Formula, Space group, Functional, Enthalpy of formation [eV/atom]
BaHgS2, Pmc21, r2SCAN0, -1.48